Calculated properties

TASK on r²SCAN geometries run on Ta-substituted InGaZnO4 (R3m, 25% of the Zn sublattice, 3.1×10²¹ cm⁻³), crystalline, separate Ga and Zn layers, periodic dopants (q = 0, site sym. m), undoped r2SCAN cell, w/o SOC (remark: not checked against measurements; another form is close in energy, and other methods may prefer it; dopant states pin the Fermi level, so the carrier count is an estimate; the valence band edge is ill-defined) finished: mean energy of the majority-spin Ta d level in the conduction band (above the valence band edge) = 4.14 eV, bottom of the majority-spin Ta d level in the conduction band (above the valence band edge) = 3.54 eV, top of the majority-spin Ta d level in the conduction band (above the valence band edge) = 5.19 eV, filling of the majority-spin Ta d level in the conduction band = 80 %, share on Ta of the majority-spin Ta d level in the conduction band = 63 %